Calculated properties

Mo9PtRuCu in P4mm, #99 by DFT (PBEsol) -> D_calc 11.46 g cm⁻³, average nearest-neighbor distance ⟨d_NN⟩ 2.732 Å, unit-cell parameter a 3.912 Å, lattice constant c 11.58 Å, average Ru-site bond length (12 nearest neighbors) 2.755 Å
In5NP2As2 in R3m, #160 by DFT (PBE) -> D_calc 5.211 g cm⁻³, average nearest-neighbor distance ⟨d_NN⟩ 2.489 Å, unit-cell parameter a 4.156 Å, lattice constant c 51.13 Å, mean radius of the first coordination shell around the indium site 2.551 Å
lithium metaphosphate in R3m, #160 by PBE+D3(BJ) -> D_calc 1.832 g cm⁻³, average nearest-neighbor distance ⟨d_NN⟩ 1.563 Å, unit-cell parameter a 5.615 Å, average P-site bond length (3 nearest neighbors) 1.487 Å; vs measured: LiPO3 (monoclinic, P2/c): density = 2.461 g/cm³
calcium fluoride in Pmc21, #26 by DFT (PBE) -> D_calc 2.944 g cm⁻³, average nearest-neighbor distance ⟨d_NN⟩ 2.285 Å, unit-cell parameter a 3.538 Å, b 4.164 Å, lattice constant c 5.979 Å, minimum Ca–neighbor distance d_min 2.219 Å; vs measured: CaF2 (Fm-3m): density = 3.179 g/cm³ (298 K, given as specific gravity)
cubic zinc sulphide, (001) biaxial strain, ε = -0.5% by DFT (PBEsol) -> D_calc 4.232 g cm⁻³, average nearest-neighbor distance ⟨d_NN⟩ 2.316 Å, shortest Zn nearest-neighbour distance 2.316 Å, longest center-to-vertex distance in the Zn coordination polyhedron 2.316 Å, out-of-plane strain normal to (001) 0.606 %; vs measured: unstrained ZnS (cubic (-43m), F-43m): density = 4.087 g/cm³ (single crystal)
Zr3Co3GeSi2 in P-62m, #189 by DFT (PBE) -> D_calc 7.072 g cm⁻³, average nearest-neighbor distance ⟨d_NN⟩ 2.541 Å, unit-cell parameter a 6.361 Å, lattice constant c 3.882 Å, average Zr-site bond length (7 nearest neighbors) 2.748 Å
Na6CTe in P-6m2, #187 by DFT (PBE) -> D_calc 2.224 g cm⁻³, average nearest-neighbor distance ⟨d_NN⟩ 2.719 Å, unit-cell parameter a 5.097 Å, lattice constant c 9.210 Å, mean radius of the first coordination shell around the sodium site 3.107 Å
HfZr2C3 in I4/mmm, #139 by DFT (PBE) -> D_calc 8.523 g cm⁻³, average nearest-neighbor distance ⟨d_NN⟩ 2.334 Å, unit-cell parameter a 3.316 Å, lattice constant c 14.07 Å, average Zr-site bond length (6 nearest neighbors) 2.347 Å